Simulation summary

crystal & space group & case & theory & result \\
\hline
tetragonal Cr₃V₅ & P4/mmm & (110)-oriented surface, 4.1 Å film & HSE06 & work function 4.75 eV \\
triclinic Sn₃Ge₄ & P1̄ & substitutional Sb impurity at the Sn site (Sb_Sn) (site 3 of 3), 1 in 12 & HSE06 & density of states within about 0.4 eV of the Fermi level 0.142 states/eV per atom \\